First-principles data

Crystal, Case, Method, Remark, Absolute value of the vacuum-level discontinuity across the film [eV]
4-cation-layer free-standing (110) slab of α-PbO2-structured TiO2 (Pbcn), "indexed on a 4.5 × 5.5 × 4.9 Å cell, with 3 H2O taken up on each face per 35 Å² cell", LDA on r²SCAN+rVV10 geometries, not checked against measurements; some molecules are loosely bound and turn easily; sensitive to the arrangement of H, 0.41